Simulation summary

cubic LaCu$_7$O$_{12}$ [Im$\bar{3}$] by r²SCAN+U → four-phonon contribution to the total scattering rate of heat-carrying phonons at 300 K (BTE, r2SCAN+U) 3.4 %
monoclinic TaNbO$_2$N$_2$ [C2/m], (110) surface by r2SCAN → specific surface energy 0.94 J/m²
cubic CdSc$_2$Se$_4$ [Fd$\bar{3}$m], start: r²SCAN by G0W0 from r²SCAN → smallest direct quasiparticle gap from G0W0 on top of r2SCAN 1.85 eV, offset of the smallest direct gap above the band gap in G0W0 starting from r2SCAN 0.00 eV
trigonal Y$_3$Zr$_2$N$_4$ [P$\bar{3}$m1] by r2SCAN → polarization contrast in reflectance at 633 nm 4 points